crystal, space group, method, volume [Å³/atom]
LaPdAuGe2, P4/nmm, PET-MAD-S 1.6 (machine-learned potential), 20.1